Compound	Symmetry	Theory	Remark	Result
Ni7Cu	Fm-3m	HSE06	doubtful	density of states within about 0.2 eV of the Fermi level 0.289 states/eV per atom
Ag2CuGeS4	I-4	PBEsol	-	phonon-limited resistivity at 300 K 79.2 μΩ cm